First-principles data

cubic Cs2YAgF6 (cesium yttrium silver fluoride) (#225), Cd incorporated on the Ag sublattice (Cd_Ag), 1 out of 4 by PBE → total spin magnetic moment of the cell 1 Bohr magnetons, highest spin magnetic moment among all atomic sites 0.251 Bohr magnetons
monoclinic intermetallic TaNbGa6 (010) surface (#12), 5.7 Å thick film by PET-MAD-S 1.6 (machine-learned potential) → specific surface energy 1.70 J/m²
orthorhombic AlInGaPSb2 (#20) by LDA → mixing energy relative to In2GaPSb2 and Al2GaPSb2 in the I-4m2 structure -3.201 meV atom⁻¹
trigonal HfSn3S8 (hafnium tin sulfide) (#164), two-dimensional (2D) nanosheet, 2-layer stack by rev-vdW-DF2 → electron affinity (EA) 6.21 eV
orthorhombic Hf3P2 (hafnium phosphide) (#62), W incorporated on the Hf sublattice (W_Hf) (site 1 of 3), 1 out of 24 by r2SCAN → DOS near EF (about ±0.4 eV) 0.423 states/eV per atom
WTi3Se5Te2S (P3m1) by rSCAN → DOS near EF (about ±0.4 eV) 0.412 states/eV per atom
orthorhombic intermetallic CuSn4 (110) surface (#68), 5.7 Å thick film by PBE → mean NN distance 2.713 angstrom, distance between the top and bottom atomic planes of the slab 4.593 angstrom, shortest interatomic contact 2.689 angstrom
ZnSe (zinc selenide), slab model of the (110) surface, approx. thickness 8 Å, O instead of the outermost Se by revPBE → ionisation energy 5.28 eV